Calculated properties

Compound; Space group; Case; Theory; Remark; Result
monoclinic HfO2; P21/c; W on Hf's site next to Y on Hf's site, in its lowest form at each charge; DD-r²SCAN; "the supercell may bias an open shell's anisotropy; not checked against measurements"; "gradient of formation energy against tensile biaxial strain, (001) plane, charge -1, p-type limit (EF at VBM) -114 meV/%; strain sensitivity of the charged-state formation energy at the VBM, q = -1, uniaxial tensile stress along [100], signed per unit tensile strain -80 meV/%"
magnesium monoxide (MgO); Fm-3m; defect pair of N incorporated on the O sublattice and Ti incorporated on the Mg sublattice, most stable configuration of each charge state; r2SCAN meta-GGA; "the supercell may bias an open shell's anisotropy; not checked against measurements"; "minimum dE_f/dε over defect orientations for biaxial tensile strain in the (001) plane, q = -1, EF at the VBM -130 meV/%; upper bound over defect orientations of the formation energy change per unit tensile biaxial strain in the (001) plane, charge -1, Fermi level at VBM -93 meV/%; strain derivative of the defect formation energy for uniaxial stress along [110] (tensile strain positive), charge state -1, EF at the VBM, minimum over defect orientations -62 meV/%; maximum strain derivative of the defect formation energy over orientations, uniaxial tension along [110], charge state -1, Fermi level at the VBM -44 meV/%"
alpha-aluminum(III) oxide; R-3c; defect pair of La incorporated on the Al sublattice and Zn incorporated on the Al sublattice, most stable configuration of each charge state; r2SCAN meta-GGA; "the supercell may bias an open shell's anisotropy; not checked against measurements"; "strain derivative of the formation energy in charge state 0 under tensile biaxial strain in the (001) plane -695 meV/%; dE_f/dε for uniaxial stress ∥ [100] (ε > 0 in tension, q = 0, min. over orientations) -294 meV/%; highest slope of formation energy vs. tensile strain among defect orientations, uniaxial stress along [100], charge 0 -211 meV/%"